r2SCAN meta-GGA run on La3Rh4Ga4 intermetallic (C2/m, No. 12) finished: states at the Fermi level = 0.69 per eV per atom
r2SCAN+rVV10 run on Rb5AuPoO2 (P4/mmm, No. 123) finished: volume = 33.7 Å³/atom
r2SCAN meta-GGA run on Y2Ag5Zn5 (Pmmm) finished: permittivity at 633 nm (ε1) = -11, permittivity at 633 nm (ε2) = 9.3
r2SCAN meta-GGA run on CaCu2Sn (P63/mmc) finished: quadrupole coupling size (Cu) = 21.2 MHz, highest NQR line (Cu) = 10.6 MHz, field gradient Vzz (Sn) = 6.61 ×10²¹ V/m², field gradient's asymmetry (Sn) = 0.00